{"compound": "Cd₃S₅SeZn₃", "space_group": "P3m1, no. 156", "system": "under uniaxial strain of +1% in the [11-20] direction", "method": "Stillinger-Weber (force field)", "V/N [Å3/atom]": 22.8}
{"compound": "SeTeW", "system": "2D slab, biaxial strain ε_∥ = -2.4%", "method": "r2SCAN+rVV10", "electron affinity χ [eV]": 3.46}
{"compound": "SrB6", "space_group": "Pm-3m", "system": "-2.4% uniaxial strain along [110]", "method": "AM05", "wavenumber of the lowest-lying optical phonon at the Brillouin zone centre (negative if imaginary) [cm-1]": 138.6}
{"compound": "GeN₈Si₂Sn₃", "space_group": "Pm, no. 6", "system": "biaxially strained by +1.5% in the (001) plane", "method": "DFT (PBE)", "V/N [Å3/atom]": 14.2}
{"compound": "CdTiH3F3", "space_group": "Pmmm", "system": "+2.4% uniaxial strain along [010]", "method": "revPBE", "computed VBM–CBM gap [eV]": 0.00}
{"compound": "S₃SeTeZn₅", "space_group": "Imm2, no. 44", "system": "biaxially strained by -1.5% in the (001) plane", "method": "LAK", "computed lowest direct band-gap energy E_dir [eV]": 1.803}
{"compound": "rock-salt ScAs", "space_group": "Fm-3m", "method": "DFT (PBE)", "remark": "without LO-TO splitting", "highest Γ-point phonon frequency [cm-1]": 234}
{"compound": "Ag₃Ni₃Sn₂", "space_group": "Pm, no. 6", "method": "PET-OMat-S (machine-learned potential)", "V/N [Å3/atom]": 16.1}
{"compound": "C₂TiV", "space_group": "P4/mmm, no. 123", "method": "DFT (PBE)", "remark": "without LO-TO splitting", "highest Γ-point phonon frequency [cm-1]": 673}
{"compound": "F₃PY₂", "space_group": "Cmmm, no. 65", "system": "under an applied pressure of 2 GPa", "method": "PET-MAD-S 1.6 (machine-learned potential)", "remark": "without LO-TO splitting", "highest Γ-point phonon frequency [cm-1]": 530}
{"compound": "Hf₂S₆Ti", "system": "2D slab, biaxial strain ε_∥ = -0.75%", "method": "DFT (PBEsol)", "mean distance to the closest neighbouring atom [Å]": 2.462, "separation of the outermost nuclei along the surface normal [Å]": 2.978, "shortest Ti nearest-neighbour distance [Å]": 2.417, "d_max from Ti to its first coordination shell [Å]": 2.435}
{"compound": "CdMnSe₂", "space_group": "Cm, no. 8", "method": "DFT (PBEsol)", "remark": "doubtful", "directionally averaged hole effective mass (harmonic mean) [m_0]": 0.974}
{"compound": "cobalt(II) telluride (CoTe)", "space_group": "Cmcm, no. 63", "method": "MACE-MPA-0 (machine-learned potential)", "V/N [Å3/atom]": 17.7}
{"compound": "Si₄Ti₂W₃", "space_group": "C2/m, no. 12", "method": "DFT (PBE)", "density of states within about 0.2 eV of the Fermi energy [states/eV per atom]": 0.547}
{"compound": "CsFeS₂", "space_group": "Immm, no. 71", "system": "under uniaxial strain of +1.5% in the [010] direction", "method": "DFT (PBE)", "remark": "doubtful: it relaxed to a cell whose proportions differ from the given one's by over 8%", "directionally averaged hole effective mass (harmonic mean) [m_0]": 1.864, "highest spin magnetic moment among all atomic sites [μ_B]": 2.694, "E_strained − E_unstrained [meV atom⁻¹]": 0.610, "uniaxial normal stress (compression negative) [GPa]": 0.426}
{"compound": "tetragonal PbTiO3", "space_group": "P4mm", "system": "-1% biaxial strain in the (001) plane", "method": "DFT (PBE)", "remark": "without LO-TO splitting", "highest Γ-point phonon frequency [cm-1]": 750, "measured": "unstrained PbTiO3 (tetragonal, P4mm): highest zone-centre phonon 794 cm⁻¹ (single crystal, A1(LO3) mode, Raman)"}